Task: estimate the r2SCAN result for SrCa5Pb3 [#44].
Answer: net magnetization 0.00 μB/atom

Q: What does r2SCAN give for TlPbBiF6 [P3]?
A: The net magnetization is 0.00 μB/atom.